## aqueous oxidation of the Ge-Si bond of GeH2-Si on an edge of a ten-atom cage cut from silicon and capped with H, as on a (100) face, with Si elsewhere (a cluster model of SiGe) by H2O2, 3 more waters included explicitly, 1 mol dm⁻³ etchant, oxidation proceeds stepwise
PBE0-D3(BJ)/SMD//B3LYP-D4 results
remark: this method missed its lab check; in ωB97M-V/SMD it lies below a neighboring minimum, so is no barrier from that side
G(TS1) − ΣG(isolated reactants) at 25 °C (Si–O bond formation and 2 H transfers): 91.1 kJ/mol

## the aqueous cleavage of the Si-As bond of SiF3-AsH2 (a cluster model of arsenic-doped silicon) by HF, 3 further explicit waters, etchant at 1 mol/L, associative path
ωB97M-V/SMD//B3LYP-D4 results
remark: this method missed its lab check; in ωB97M-V/SMD it lies below a neighboring minimum, so is no barrier from that side
relative Gibbs energy of TS1 (Si-F bond forming and H transfer, 25 °C, separated reactants taken as zero): 33.9 kJ/mol

## aqueous cleavage of the Si-C bond of SiF3-C≡CH (a cluster model of a low-k film, as made or after a plasma) by OH⁻, 3 additional explicit H₂O, etchant at 1 mol L⁻¹, associative reaction path
ωB97M-V/C-PCM//B3LYP-D4 results
remark: this method missed its lab check; no saddle was found, so a constrained structure stands in for it
relative Gibbs energy of TS1 (Si-O bond forming and H transfer, 25 °C, separated reactants taken as zero): 42.0 kJ/mol